Calculated properties

At the HSE06 level, a (100) thin film of CoAu₂Zn₅ (about 8 Å thick (on the ordered crystal's own axes), with Ag for the outermost Au) shows a calculated band gap of 0.00 eV. According to HSE06, MoSi2-type Cr₂Al has a density of states within about 0.4 eV of the Fermi level of 0.465 states/eV per atom. At the r2SCAN+rVV10 level, a Zn-for-Ni substitution in Hf₃NiSi₃ (No. 12) (1 in 6) (remark: doubtful: it includes the strain energy of another functional's geometry) shows a substitution energy of 1.44 eV. At the PBEsol level, a (112̄0)-oriented surface of Li₂UN₂ (No. 164) (3.4 Å film) shows a net moment of 0.35 μB per atom. At the PBEsol level, a Hf-for-Zr substitution in ZrTiIr (No. 12) (1 in 12) (remark: doubtful: it relaxed to a cell whose proportions differ from the given one's by over 8%) shows a substitution energy of 0.00 eV. At the HSE06 level, the (010) surface of AcLaS4 (Cm) (5.2 Å film) shows a surface energy of 0.49 J/m². According to r²SCAN, a Te-for-Sn substitution in Sn₂TiO₄ (No. 135) (1 in 8) has a calculated gap between filled and empty levels of 0.271 eV. At the r²SCAN level, a Ta-for-Ir substitution in IrAl₃ (No. 194) (25% Ta) shows a lattice constant a of 4.283 Å, a lattice constant c of 8.006 Å, a mean distance from the doped site to its 11 nearest neighbours of 2.756 Å and a change in volume per atom of 3.966 %. At the PBEsol level, the (001) surface of Nb3Ru (Cmcm) (4.5 Å film) shows a surface energy of 2.59 J/m². According to PBEsol, MgAg₂SiTe₄ (No. 121) has an elastic constant C33 of 56.00 GPa, an elastic constant C44 of 19.61 GPa, a Poisson's ratio (Hill average) of 0.363, a longitudinal speed of sound in a polycrystal of 3.506 km/s, a transverse speed of sound in a polycrystal of 1.626 km/s and an elastic Debye temperature of 174.6 K. According to r²SCAN, BaSc₂S₃ (No. 164) has a density of states within about 0.4 eV of the Fermi level of 0.451 states/eV per atom. According to r2SCAN+rVV10, a neutral vacant Mn site in Ti₃MnRh₂ (No. 123) (24-atom cell, from the pure elements) has a defect formation energy of 1.76 eV. According to PBEsol, a (100)-oriented surface of KCO₂H (No. 63) (8.8 Å film) has an electron affinity of 2.52 eV. At the r²SCAN level, a neutral Ge-on-Ag antisite defect in Y₂AgGe₂ (No. 127) (30-atom cell, from the pure elements) (remark: doubtful) shows a defect formation energy of 0.05 eV. According to r²SCAN, neutral interstitial Li in CuPt-ordered InGaSb₂ (28-atom cell) has a density of states within about 0.4 eV of the Fermi level of 0.173 states/eV per atom. At the HSE06 level, BaAg₂SnSeS₂Te (No. 1) shows a calculated band gap of 1.32 eV. According to PBEsol, the (001) surface of Zr8CN2 (C2/m) (14.6 Å film) has a surface energy of 1.67 J/m². According to WC, Cu₂AgAsS₄ (No. 5) (remark: doubtful: it includes the strain energy of another functional's geometry) has an energy of mixing from Cu3AsS4 and Ag3AsS4 in the I-42m structure of 16.08 meV/atom. At the HSE06 level, a Sn-for-As substitution in SrIr₂As₂ (No. 139) (1 in 10) shows a density of states within about 0.4 eV of the Fermi level of 0.317 states/eV per atom. According to HISS, a (100)-oriented surface of Ni₅Ge (No. 12) (7.4 Å film) has a calculated band gap of 0.00 eV. At the r²SCAN level, HfFeNi4 (R3m) shows a volume of 12.4 Å³ per atom. According to HSEsol, BaSiSe₃ (No. 12) has a mean electron mass of 0.70 electron masses. According to PET-OMat-S (machine-learned potential), a neutral vacant Ag site (next to 7 Ag, 1 Sr and 6 Zn) in SrAg₇Zn₅ (No. 5) (26-atom cell, from the pure elements) has a defect formation energy of 0.76 eV. At the r²SCAN level, Zr₄FeRu₃Co₁₆ (No. 215) shows a volume of 12.9 Å³ per atom. According to HSE12, the (11-20) surface of BaPt (P63/mmc) (5.0 Å film) has a calculated band gap of 0.00 eV. According to PBEsol, a (110)-oriented surface of plutonium monotelluride (No. 225) (8.7 Å film) has a surface energy of 0.93 J/m². According to PET-OMat-S (machine-learned potential), a (010)-oriented surface of Li₂TlCl₃ (No. 71) (5.1 Å film) has a surface energy of 0.07 J/m². At the r²SCAN level, a neutral vacant La site in La₂Au₃Zn₆ (No. 157) (33-atom cell, from the pure elements) shows a defect formation energy of 3.36 eV. According to r²SCAN, a (110) film of TiNb (about 10 Å thick, with Al for the outermost Nb) has a density of states within about 0.2 eV of the Fermi level of 1.138 states/eV per atom. According to PBEsol, a (001)-oriented surface of SnZnO₂ (No. 2) (4.4 Å film) has a surface energy of 0.32 J/m². According to HSE06, a (100)-oriented surface of Pb₄SnSe₂Te₃ (No. 107) (4.4 Å film) has a calculated smallest direct gap of 1.821 eV. At the r2SCAN+SOC level, BaIr2In9 (P6/mmm) shows a density of states within about 0.4 eV of the Fermi level of 0.209 states/eV per atom.